DFT (r2SCAN) predicts that Zr4O (space group R-3) has a shear modulus of 60 GPa and a Young's modulus of 157 GPa.
DFT (r2SCAN) predicts that Sr3ZnO (space group Pm-3m) has a shear modulus of 16 GPa and a Young's modulus of 43 GPa.
DFT (r2SCAN) predicts that CeCu4Al2 (space group I4/mmm) has a shear modulus of 54 GPa and a Young's modulus of 139 GPa.
DFT (r2SCAN) gives Er2Hf2O7 (space group Fd-3m) a shear modulus of 106 GPa and a Young's modulus of 267 GPa.
DFT (r2SCAN) gives GdC2 (space group I4/mmm) a shear modulus of 45 GPa and a Young's modulus of 120 GPa.
r2SCAN+rVV10 predicts that Sc3PbC (space group Pm-3m) has a shear modulus of 86 GPa and a Young's modulus of 203 GPa.
DFT (r2SCAN) predicts that langasite-type La3Zn3Ge2SbO14 has a shear modulus of 39 GPa and a Young's modulus of 105 GPa.
r2SCAN+rVV10 predicts that CuIn3Sb2Te2 (space group Cm) has a shear modulus of 21 GPa and a Young's modulus of 55 GPa.
DFT (r2SCAN) predicts that Tl3BiTe (space group P21/m) has a shear modulus of 8 GPa and a Young's modulus of 20 GPa.
r2SCAN+rVV10 gives AgGa5Se8 (space group P-42m) a shear modulus of 20 GPa and a Young's modulus of 53 GPa.
r2SCAN+rVV10 gives Ag2CdAlTe4 (space group I-42m) (no spin) a shear modulus of 9.6 GPa and a Young's modulus of 26.9 GPa.
r2SCAN+rVV10 predicts that Ba2AlSe4 (space group P2_1/c) has a shear modulus of 17 GPa and a Young's modulus of 44 GPa.